Formula; Space group; Method; Result
Mn7GeN2; P4/mmm, tetragonal; DFT (r2SCAN); atomic volume 12.7 Å³/atom
C15H17N5O; P-1, triclinic; r2SCAN+rVV10; E_form -0.08 eV/atom
calcium chromium nitride Ca3CrN4; Pnma, orthorhombic; DFT (r2SCAN); "avg. Bader vol. (Ca) 12.3 Å3; avg. Bader vol. (Cr) 7.5 Å3; avg. Bader vol. (N) 16.0 Å3"
intermetallic Y2Au3GaAl4; P-4m2, tetragonal; DFT (r2SCAN); "average QTAIM charge of Y 1.74 e; average QTAIM charge of Au -2.95 e; average QTAIM charge of Ga -1.02 e; average QTAIM charge of Al 1.60 e"
intermetallic La2Rh3CuGa4; P-4m2, tetragonal; DFT (r2SCAN); N(EF) 0.67 per eV per atom
La2OSeF2; R-3m, rhombohedral; DFT (r2SCAN); effective mass of conduction electrons within the a–b plane 1.1 m0
rubidium zinc germanide Rb2ZnGe; Cmcm, orthorhombic; hybrid DFT (HSE06); "theoretical Eg^dir 0.84 eV; theoretical Eg (with SOC) 0.76 eV"
titanium sulfide Ti2S3; Cc, monoclinic; hybrid DFT (HSE06); theoretical bandgap 0.00 eV
RbGaPo2; I4/mcm, tetragonal; r2SCAN+rVV10; "dNN(Ga–Po) 2.75 Å; dNN(Rb–Rb) 3.60 Å"
calcium bismuth titanium oxide CaBiTiO5; P2_1/c, monoclinic; DFT (r2SCAN); "dNN(Ti–O) 1.83 Å; dNN(Bi–O) 2.17 Å; dNN(Ca–O) 2.23 Å"
CsNbN2; Fd-3m; DFT (r2SCAN); "avg. Bader vol. (Cs) 35.1 Å3; avg. Bader vol. (Nb) 12.1 Å3; avg. Bader vol. (N) 20.3 Å3"
KCrOsO6; P312; DFT (r2SCAN); "m*_DOS (electrons) 8.9 m0; effective density of states in the conduction band at 300 K 6.6e+20 per cm³; energy separation to the next conduction band of the same spin 0.11 eV; effective mass (holes) 2.3 m0; mdh* 7.6 m0; effective density of states in the valence band at 300 K 5.2e+20 per cm³"